Simulation summary

With PBE+D3, we obtain for NaLaO2 in R-3m (remark: doubtful: it includes the strain energy of another functional's geometry) a formation energy per atom of -2.77 eV/atom.
With LDA, we obtain for MgSn2GeO4 in Pm a CBM effective mass of 0.42 m0.
Calculations on BiInAsSb in R3m with r2SCAN yield a mean atomic volume of 27.6 Å3/atom.
With PBE, we obtain for rock-salt TiN in Fm-3m a density of states within about 0.2 eV of the Fermi energy of 0.410 states/eV per atom and an average v_F of 7.201 10⁵ m/s.
With LDA, we obtain for the (11-20) surface of GaAl2Sb3 in P3m1 (8.8 Å film) an electron affinity of 4.06 eV.
With LAK, we obtain for Pb6S5Se in C2/m (remark: doubtful) a CBM effective mass of 0.20 m0.
Calculations on Sn5Sb in Cm with MACE-MPA-0 (machine-learned potential) yield a mean atomic volume of 28.5 Å3/atom.
With PBE, we obtain for the (001) surface of HfTiSi4 in C2/m (14.5 Å film) a mean NN distance of 2.510 angstrom, a vertical distance between the film's topmost and bottommost nuclei of 12.78 angstrom and a shortest interatomic contact of 2.357 angstrom.
With PBE, we obtain for substitutional Sb on the Te site (Sb_Te) (3-fold site) in a sheet of GeBi2Te4 (1 out of 16) a substitution energy E_sub of 1.17 eV.
With PBE, we obtain for a (110) slab of zinc-blende ZnO (film thickness 8.2 Å) a surface energy per unit area of 0.88 J/m^2.
With PBEsol, we obtain for a slab cut parallel to the (111) plane of AuBi2 (~8 Å thick, outermost Bi replaced by Sn) (remark: doubtful) a density of states within about 0.2 eV of the Fermi energy of 0.312 states/eV per atom.
Calculations on a neutral H interstitial in AuAgTe4 in P2/c (24-atom cell, from the pure elements) with LDA (remark: doubtful: it includes the strain energy of another functional's geometry) yield an energy of formation of 0.17 eV.
With PBE, we obtain for MoW2Al in Imm2 a density of states within about 0.4 eV of the Fermi energy of 0.641 states/eV per atom and a mixing enthalpy with respect to Immm Mo3Al and Immm W3Al of 6.116 meV/atom.
Calculations on Y3ScCu4 in Im-3m with PBE yield a formation energy per atom of -0.24 eV/atom.
With optB86b-vdW, we obtain for a neutral Si vacancy (V_Si) (next to 3 C) in CSi3 in R3m (28 atoms per supercell) a density of states within about 0.4 eV of the Fermi energy of 0.167 states/eV per atom.
Calculations on AgCuSn in I4/mmm with PET-OMAD-S (machine-learned potential) yield a formation energy per atom of 0.02 eV/atom.